Calculated properties

## YCuMnGe2 (I-4m2), -0.75% uniaxial strain along [110]
HSE results
magnetic moment: 0.80 Bohr magnetons per atom

## orthorhombic BaTiRhP2 (F222)
r2SCAN+SOC results
calculated energy gap: 0.00 eV

## NbVB2 (Pmc21)
r²SCAN results
electron-phonon coupling parameter: 0.189
electronic mean free path ℓ at 300 K: 13.66 nm

## BaSrZnWO6 (F-43m)
DFT-LDA results
lowest zone-centre optic mode frequency (negative when imaginary): -78.98 cm⁻¹

## tetragonal Na2MoOBr5 (I4mm)
GGA-PBEsol results
remark: not the ground state
hole eff. mass (directional harmonic avg.): 1.706 m_0
max. atomic spin moment ms: 0.444 μB

## alpha-Ti
PBEsol+DMFT results
largest local d moment surviving at long times in the paramagnet: 0.131 μB
max. d-shell μ_inst: 1.676 μB
quasiparticle mass enhancement: 1.206

## trigonal AlBN2 (P3m1), under biaxial strain of -0.5% in the (0001) plane
EV93 results
calculated minimum direct energy gap: 5.298 eV

## scheelite SrWO4 (I41/a), +0.75% uniaxial strain along [110]
SOGGA results
direction-averaged optical dielectric constant: 3.568
mean long-wavelength refractive index: 1.889
expt.: unstrained SrWO4 (I41/a): refractive index 1.8618 (at 589 nm, in the basal plane)

## orthorhombic CuSn4 (Ccce), under uniaxial strain of -2% in the [010] direction
PET-MAD-S 1.6 (machine-learned potential) results
remark: doubtful
lowest zone-centre optic mode frequency (negative when imaginary): 24.82 cm⁻¹

## cubic TiAl3Co4 (Im-3m)
MS2 results
calculated energy gap: 0.00 eV

## rhombohedral La2SeF2Cl2 (R-3m)
r2SCAN+D3(BJ) results
hole eff. mass (directional harmonic avg.): 1.003 m_0

## MgHfPd2 (Fm-3m)
r²SCAN results
enthalpy of formation: -0.73 eV atom⁻¹